DFT (r2SCAN) predicts that cubic magnesium sulfide (No. 216) has a root-mean-square displacement of Mg along one axis at 0 K of 0.060 Å and a root-mean-square displacement of S along one axis at 0 K of 0.054 Å.
DFT (r2SCAN) predicts that triclinic Cu3AuS2 (No. 1) has a root-mean-square displacement of Cu along one axis at 0 K of 0.057 Å, a root-mean-square displacement of Au along one axis at 0 K of 0.040 Å and a root-mean-square displacement of S along one axis at 0 K of 0.051 Å.
DFT (r2SCAN) gives TiMnIrSn (F-43m) a root-mean-square displacement of Ti along one axis at 0 K of 0.043 Å, a root-mean-square displacement of Mn along one axis at 0 K of 0.047 Å, a root-mean-square displacement of Ir along one axis at 0 K of 0.034 Å and a root-mean-square displacement of Sn along one axis at 0 K of 0.036 Å.
DFT (r2SCAN) gives monoclinic LiBa3IrO6 (No. 15) a root-mean-square displacement of Li along one axis at 0 K of 0.102 Å, a root-mean-square displacement of Ba along one axis at 0 K of 0.036 Å, a root-mean-square displacement of Ir along one axis at 0 K of 0.027 Å and a root-mean-square displacement of O along one axis at 0 K of 0.060 Å.
DFT (r2SCAN) predicts that TbPS (Pnma) has a root-mean-square displacement of Tb along one axis at 0 K of 0.033 Å, a root-mean-square displacement of P along one axis at 0 K of 0.049 Å and a root-mean-square displacement of S along one axis at 0 K of 0.047 Å.
DFT (r2SCAN) predicts that Ba2DySbO6 (Fm-3m) has a root-mean-square displacement of Ba along one axis at 0 K of 0.037 Å, a root-mean-square displacement of Dy along one axis at 0 K of 0.028 Å, a root-mean-square displacement of Sb along one axis at 0 K of 0.027 Å and a root-mean-square displacement of O along one axis at 0 K of 0.063 Å.
DFT (r2SCAN) gives K2BeF4 (Pnma) a root-mean-square displacement of K along one axis at 0 K of 0.062 Å, a root-mean-square displacement of Be along one axis at 0 K of 0.064 Å and a root-mean-square displacement of F along one axis at 0 K of 0.074 Å.
DFT (r2SCAN) predicts that tetragonal CaRh2Ge2 (No. 139) has a root-mean-square displacement of Ca along one axis at 0 K of 0.052 Å, a root-mean-square displacement of Rh along one axis at 0 K of 0.034 Å and a root-mean-square displacement of Ge along one axis at 0 K of 0.038 Å.
DFT (r2SCAN) predicts that hexagonal La3NiInS7 (No. 173) has a root-mean-square displacement of La along one axis at 0 K of 0.038 Å, a root-mean-square displacement of Ni along one axis at 0 K of 0.049 Å, a root-mean-square displacement of In along one axis at 0 K of 0.041 Å and a root-mean-square displacement of S along one axis at 0 K of 0.053 Å.
DFT (r2SCAN) predicts that monoclinic Cu2Ge(PO4)2(OH)2·4H2O (No. 14) has a root-mean-square displacement of Cu along one axis at 0 K of 0.044 Å, a root-mean-square displacement of Ge along one axis at 0 K of 0.036 Å, a root-mean-square displacement of H along one axis at 0 K of 0.148 Å, a root-mean-square displacement of P along one axis at 0 K of 0.041 Å and a root-mean-square displacement of O along one axis at 0 K of 0.064 Å.
DFT (r2SCAN) gives orthorhombic Gd7YO12 (No. 24) a root-mean-square displacement of Gd along one axis at 0 K of 0.030 Å, a root-mean-square displacement of Y along one axis at 0 K of 0.034 Å and a root-mean-square displacement of O along one axis at 0 K of 0.056 Å.
DFT (r2SCAN) predicts that tetragonal Eu2MgSi2O7 (No. 113) has a root-mean-square displacement of Eu along one axis at 0 K of 0.036 Å, a root-mean-square displacement of Mg along one axis at 0 K of 0.050 Å, a root-mean-square displacement of Si along one axis at 0 K of 0.042 Å and a root-mean-square displacement of O along one axis at 0 K of 0.059 Å.
r²SCAN+rVV10 gives MgGa2Se4 (I-4) a root-mean-square displacement of Mg along one axis at 0 K of 0.060 Å, a root-mean-square displacement of Ga along one axis at 0 K of 0.045 Å and a root-mean-square displacement of Se along one axis at 0 K of 0.045 Å.
DFT (r2SCAN) gives trigonal Ca2H3Br (No. 164) a root-mean-square displacement of Ca along one axis at 0 K of 0.054 Å, a root-mean-square displacement of H along one axis at 0 K of 0.148 Å and a root-mean-square displacement of Br along one axis at 0 K of 0.048 Å.
r²SCAN+rVV10 gives trigonal Sr2CaSe3 (No. 164) a root-mean-square displacement of Sr along one axis at 0 K of 0.043 Å, a root-mean-square displacement of Ca along one axis at 0 K of 0.053 Å and a root-mean-square displacement of Se along one axis at 0 K of 0.044 Å.
DFT (r2SCAN) predicts that cubic Co7Ir (No. 225) has a root-mean-square displacement of Co along one axis at 0 K of 0.039 Å and a root-mean-square displacement of Ir along one axis at 0 K of 0.026 Å.